Calculated properties

PBE0-D3(BJ)//ωB97X-D3(BJ) predicts that the gas-phase dissociative electron attachment e⁻ + AlCl2(OiPr) → AlCl2 + OiPr⁻ (remark: not checked against measurements) has a thermochemical threshold E<sub>th</sub>(0 K) of 3.00 eV.